Calculated properties

We ran ωB97M-V//r2SCAN+rVV10 on Ta(NtBu)(NEt2)3 adsorbed on amorphous InGaZnO4 with 6.9 OH per nm² (coverage 0.43 × 10¹⁴ cm⁻², molecular state) (remark: not checked against measurements; one small patch, and a learned potential made the glass; the surface is metastable, as it has a lower form; a bond of the surface opens) and found that its adsorption energy (negative if bound) is -1.79 eV. We ran transition-state theory on HSE06-D3(BJ)//r2SCAN+rVV10 on tricarbonyl(trimethylenemethane)ruthenium adsorbed on a full inhibitor layer of trimethoxy(propyl)silane (bound by Si(nPr)(OMe)3 + H* → SiC5H13O2* + CH4O; 1.6 per nm²) on amorphous Ta2O5 surface bearing 4.7 OH groups per nm² (A = 1.27 nm², P = 10 Pa) (remark: not checked against measurements; one patch of a glass that a learned potential made; the slab has a lower form; with estimated vibrations) and found that its log10 of the equilibrium fractional coverage of the molecular (non-dissociated) precursor state at 250 °C, ignoring its reactions is -7.3. We ran r²SCAN on Si3N4 (space group P63/m) (β-Si3N4-type structure, in tension along [0001], other stresses relaxed) and found that its [2-1-10] lateral strain at a longitudinal tensile strain of 1% is -0.2 %, its [2-1-10] lateral strain at a longitudinal tensile strain of 2.5% is -0.4 %, its [2-1-10] lateral strain at a longitudinal tensile strain of 5% is -0.9 %, its [2-1-10] lateral strain at a longitudinal tensile strain of 7.5% is -1.4 %, its [2-1-10] lateral strain at a longitudinal tensile strain of 10% is -1.8 % and its [2-1-10] lateral strain at a longitudinal tensile strain of 12.5% is -2.3 %. We ran RPBE at r2SCAN's lattice on the C_{i}–O_{i} pair in 4H-SiC (4H polytype, charge +1, Cs symmetry, local vibrational mode: the 2nd highest of 4, shared by the defect's C and O) and found that its wave number within the harmonic approximation is 1075 1/cm.